First-principles data

compound; symmetry; case; theory; calculated band-gap energy [eV]
SrAgIrGe2; I-4m2; -; HSE06; 0.0
HfSnPtSe6; P312; -; HSE06; 1.3
BaZn3In; I4mm; -; HSEsol; 0.0
Mg2ZnC3N6; C2/m; P = 16 GPa; HSE06; 4.6